Computed values

## gas-phase dissociation Ta(NtBu)H3 → Ta(NtBu)H2 + H
CCSD(T)//ωB97X-D3(BJ) results
remark: not checked against measurements
bond dissociation energy at 0 K: 3.43 eV

## ZrCp(NMe2)3 adsorbed on fluorinated α-Al2O3(0001), with 15.3 bridging F per nm², coverage 0.73 × 10¹⁴ cm⁻², molecular state
r2SCAN+rVV10 results
E_def,surf: 0.00 eV
adsorbate deformation energy: 0.07 eV
E_int between the deformed adsorbate and surface: -0.66 eV
nonlocal dispersion contribution to the adsorption energy: -0.55 eV

## elementary step cyclo[CH(O)CH2CH2CHCHCH2CH2CH]* → 1,5-COD* + O* over Rh(111), cod: 1,5-cyclooctadiene
RPBE//rev-vdW-DF2 results
energy barrier for the surface reaction from the adsorbed initial state: 0.87 eV

## gas-phase dissociative electron attachment e⁻ + Ga(acac)2 → Ga(acac)⁻ + acac, acac: acetylacetonato
ωB97M-V//ωB97X-D3(BJ) results
remark: not checked against measurements
0 K thermochemical limit for the reaction: 1.62 eV

## the sublimation 1/2 Ga2(C5H9O2)2(Et)4(s) → GaC9H19O2(g) (C5H9O2 has SMILES [O-]CC1CCCO1), molecular crystal, space group P21/c, 4 formula units per primitive cell, hypothetical packing copied from the Al analogue
r2SCAN-D4//rev-vdW-DF2 results
remark: the same calculation in rev-vdW-DF2 missed its lab check on differences between like compounds
static energy of sublimation ΔE_sub, phonons and molecular vibrations excluded: 129.8 kJ/mol
sublimation enthalpy at 298 K, estimated as the static lattice energy magnitude minus 2RT: 124.8 kJ/mol

## Si(100)-(2×1) passivated with one H per dimer atom (two per dimer), etch step (*Ge)2(*SiH)SiF + HF(g) + H2O(g) → (*Ge)2SiF2 + *SiH2 + H2O(g) (HF breaking the Si-Si dimer bond, with H2O as the proton's relay; Ge in place of two of the site's Si neighbours), lateral cell area of 1.18 nm²
transition-state theory on r2SCAN+rVV10 results
remark: this method missed its lab check on barriers
log10 of the surface reaction rate constant in s⁻¹ at 25 °C, from the adsorbed state: -5.0
log10 of the surface reaction rate constant in s⁻¹ at 250 °C, from the adsorbed state: 1.9
log10 of the surface reaction rate constant in s⁻¹ at 600 °C, from the adsorbed state: 5.5

## free-standing (110) film of 7 cation layers cut from zinc blende (F-43m) AlN, 4.4 x 4.4 x 4.4 Å reference cell for hkl, uncovered surfaces
r2SCAN+rVV10 results
remark: not checked against measurements
in-plane surface stress τ in the direction of the 3.08 Å cell vector (positive in tension): -1.91 N/m
transverse surface stress (90° to the 3.08 Å cell axis, tensile > 0): 0.10 N/m
absolute value of the shear surface stress τxy with x parallel to the 3.08 Å lattice vector: 0.01 N/m

## gaseous SnH2(OH2), name: aquadihydridotin
ωB97M-V without VV10//ωB97X-D3(BJ) results
net dipole moment: 2.59 D

## Ru (P63/mmc), Te on Ru's site at the coherent twin boundary on (10-12)
r2SCAN results
net Bader charge on Te at the tighter of the fault-plane sites: 0.21 e
Te nearest-neighbour distance at the tighter fault-plane site: 2.58 Å
Bader charge of Te far from the fault: 0.16 e
nearest-neighbor distance of Te far from the fault: 2.702 Å
ΔV_rel at a site remote from the fault plane: 6.1 Å3

## amorphous InGaZnO4 of low density (5.53 g/cm³), Ga atom (neighbours O at 1.86, 1.94, 2.02 and 2.07 Å; H at 1.61 Å; nearest metal Ga at 2.76 Å; 1.61 Å from the defect) at interstitial H (charge -1; as H on metal; nearest metals Ga at 1.6 Å, Zn at 1.7 Å, Ga at 3.1 Å, Ga at 3.1 Å and Ga at 3.1 Å)
HSE06 on r2SCAN geometries results
remark: such values missed their lab check; a learned potential made the glass; usually not the lowest form at this charge
⁷¹Ga quadrupole coupling constant (C_Q): -18.1 MHz
EFG asymmetry parameter η: 0.69

## SiO2-covered Si(001), Si atom (bonded to 4 O at 1.59 to 1.63 Å; 1.6 Å into the amorphous SiO2 from the interface) in a stack
HSE06 results
remark: one small model of the interface
net charge on Si from ground-state IAO population analysis: 1.84 e

## amorphous 1:4:1 indium-gallium-zinc oxide, Ga atom (bonded to 5 O; 3.03 Å from the defect) at interstitial H (charge +1; as a hydroxyl; nearest metals In at 2.4 Å, Ga at 2.5 Å, Ga at 2.6 Å, Ga at 2.8 Å and Ga at 3.0 Å)
LAK on r2SCAN geometries results
remark: such values missed their lab check; a learned potential made the glass
⁷¹Ga quadrupole coupling constant (C_Q): -10.5 MHz

## metathesis reaction Pt(CH2CHCH2)2 + Zn(C2H5)2 → Pt(CH2CHCH2)(C2H5) + Zn(CH2CHCH2)(C2H5) in the gas phase
ωB97X-D3(BJ) results
internuclear separation of the reacting Pt–C bond in the first reactant: 2.11 Å
Mayer bond order of the reacting Pt-C bond in the first reactant: 1.77
Hirshfeld charge of Pt in the first reactant: 0.27 e
R_Zn–C (reacting bond in reactant 2): 1.96 Å
Mayer's bond order for the reacting zinc-carbon bond in the second-listed reactant: 0.97
net atomic charge of Zn in the second reactant from Hirshfeld analysis: 0.48 e

## layered hexagonal (held flat) AlN with La on 8.33% of the cation sites, clamped to the wurtzite phase's (0001) plane at +3% biaxial strain, one quasi-random Al44La4N48 cell
r2SCAN+rVV10 results
effective coordination number of aluminum: 3.8
average bond length of Al: 1.892 Å
effective coordination number of lanthanum: 4.6
average bond length of La: 2.299 Å
effective coordination number of nitrogen: 3.6
average bond length of N: 1.893 Å

## the gas-phase reaction SiCl3(NC4H8) → SiCl3 + NC4H8, NC4H8: pyrrolidino
CCSD(T)//PBE0-D3(BJ) results
remark: not checked against measurements
reaction enthalpy for bond cleavage at 298 K: 408.8 kJ/mol

## reaction MoCl5(NCO)(g) + e⁻ → MoCl4(NCO)⁺(g) + Cl(g) + 2e⁻
B2GP-PLYP-D3(BJ)//ωB97X-D3(BJ) results
remark: not checked against measurements
0 K thermochemical limit for the reaction: 10.26 eV